compound  space group  theory  result  experimental value
orthorhombic ScSi  Pnma  r2SCAN  lightness (L*) 72; a* value 1; b* (CIELAB color) 0.00; chroma (C*ab) 1  -
tetragonal As4Ga2SiZn  I-42m  HSE06  calculated smallest direct gap 1.69 eV; calculated band gap with SOC 1.61 eV  -
rhombohedral BiCl8Co2Tl  R-3  r2SCAN+U+rVV10 shifted to the HSE06 gap  refractive index in the long-wavelength limit 1.97; high-frequency dielectric constant 3.88; refractive index at 589 nm 2.03; static electronic birefringence 0.020; birefringence (λ = 589 nm) 0.025; Abbe value 21  -
monoclinic F5H9N3Ta  P2_1/c  r2SCAN+rVV10  average net Bader charge per Ta atom 3.15 e; average net Bader charge per N atom -1.19 e; average net Bader charge per H atom 0.45 e; average net Bader charge per F atom -0.73 e  -
rhombohedral CaEu2O6Te  R-3  r2SCAN  valence-band separation Ev1 − Ev2 within the VBM spin channel 0.00 eV  -
monoclinic Cs3La2S6U  C2/m  r2SCAN+rVV10  mean atomic volume 32 Å^3/atom  -
orthorhombic BaCrO4Rb  Pnma  r2SCAN+U  E above hull 0.0 meV atom⁻¹; ρ_calc 4.66 g/cm^3  -
monoclinic CdGaLi3  P2_1/m  r2SCAN  per-atom electron population of the occupied Cd(4d) states 10; mean energy of the filled cadmium 4d states measured from the Fermi level -9.14 eV; per-atom electron population of the occupied Ga(4s) states 1.3; mean energy of the filled gallium 4s states measured from the Fermi level -6.18 eV; per-atom electron population of the occupied Ga(4p) states 3.0; mean energy of the filled gallium 4p states measured from the Fermi level -2.22 eV  -
monoclinic CeLa5P6  C2/m  r2SCAN+rVV10  magnetic moment per atom 0.1 μB/atom  -
SrCa11  P6/mmm  r2SCAN  magnetic moment per atom 0.1 μB/atom  -
monoclinic RuSn2Sr  P2_1/m  r2SCAN  mean atoms-in-molecules (AIM) basin volume for Sr 20.6 Å³; mean atoms-in-molecules (AIM) basin volume for Ru 23.7 Å³; mean atoms-in-molecules (AIM) basin volume for Sn 29.8 Å³  -
rhombohedral Te  R-3m  r2SCAN+rVV10  heat of formation 0.1 eV atom⁻¹  Te (amorphous): formation enthalpy 2.7 kcal/mol (298 K, relative to crystalline Te)
monoclinic F6NbSn  C2/m  HSE06  calculated smallest direct gap 2.24 eV  -
monoclinic La2RhSn2  C2/m  r2SCAN  average net Bader charge per La atom 1.46 e; average net Bader charge per Rh atom -1.19 e; average net Bader charge per Sn atom -0.87 e  -
triclinic C10H8N4I4  P-1  r2SCAN+rVV10 shifted to the HSE06 gap  calculated absorption onset energy minus bandgap 0.00 eV; photon energy at which the direct absorption coefficient reaches 10 μm⁻¹ 2.30 eV; theoretical maximum power conversion efficiency of a 0.5 μm thick solar cell from direct absorption 22.6 %  -
monoclinic C16H14CdN4O2Se2  P2_1/c  r2SCAN + spin-orbit coupling  r²SCAN energy gap with spin-orbit interaction 2.59 eV  -
orthorhombic C7H9FO3  P2_12_12_1  r2SCAN+rVV10  mean atoms-in-molecules (AIM) basin volume for C 8.2 Å³; mean atoms-in-molecules (AIM) basin volume for H 5.5 Å³; mean atoms-in-molecules (AIM) basin volume for O 15.8 Å³; mean atoms-in-molecules (AIM) basin volume for F 16.2 Å³  -
orthorhombic B3H8Na  Pmn2_1  r2SCAN+rVV10  band-gap shift per unit pressure -37.2 meV/GPa; calculated volumetric deformation potential of the energy gap 0.69 eV; calculated volume deformation potential of the minimum direct band gap 0.89 eV; inverse volume compressibility 18.4 GPa  -
CsPuHBr6  P1  r2SCAN+U  magnetic moment per atom 0.0 μB/atom  -
orthorhombic Ga3Ge4La2  Cmce  r2SCAN  La 5d contribution to N(EF) in states per eV per La atom 0.29; La 4f contribution to N(EF) in states per eV per La atom 0.074; Ga 4s contribution to N(EF) in states per eV per Ga atom 0.091; Ga 4p contribution to N(EF) in states per eV per Ga atom 0.10; Ge 4s contribution to N(EF) in states per eV per Ge atom 0.034; Ge 4p contribution to N(EF) in states per eV per Ge atom 0.18  -
tetragonal ordered La3Mg0.5Zn0.5  I4/mmm  r2SCAN  C11 53.6 GPa; C12 13.6 GPa; C13 26.2 GPa; C33 40.8 GPa; C44 31.7 GPa; C66 19.9 GPa  -
monoclinic Cs3RbSn2Zn2  Pm  r2SCAN  effective mass of electrons 0.90 m_0  -
Li2CaZrSe4  P2/m  r2SCAN shifted to the HSE06 gap  RI at 589 nm (vibration direction 49° from a) 2.79; nb(589 nm) 2.94; n at 589 nm along the indicatrix axis 30° from the crystallographic c axis 3.15  -
rhombohedral Ga7Rb  R-3m  r2SCAN  per-atom electron population of the occupied Rb(4p) states 6.0; mean energy of the filled rubidium 4p states measured from the Fermi level -12.87 eV; per-atom electron population of the occupied Ga(4s) states 1.1; mean energy of the filled gallium 4s states measured from the Fermi level -6.74 eV; per-atom electron population of the occupied Ga(4p) states 2.1; mean energy of the filled gallium 4p states measured from the Fermi level -3.92 eV  -